| crystal | case | theory | remark | net growth per cycle (GPC) of Ni at 100 °C [atoms/nm²] | net growth per cycle (GPC) of Si at 100 °C [atoms/nm²] |
|---|---|---|---|---|---|
| NiSi-on-NiSi(111) thermal ALD (Ni/Si-terminated surface) with Ni(iPr-dad)2 in the first half-cycle and SiH3CH3 in the second | doses: 10 Pa for 2 s then 100 Pa for 10 s, with 5 s purges, iPr-dad: 1,4-diisopropyl-1,4-diazabutadiene | a mean-field microkinetic model on rev-vdW-DF2 (worse than guessing on published processes) | this model missed its lab check; growth from the precursor alone may be false; the model has no sink for the precursor's carbon, so any that stays limits growth; no growth of NiSi, with solid Si3N4 favoured; that may be false, as this functional puts deposition too far uphill | 0.00 | 0.00 |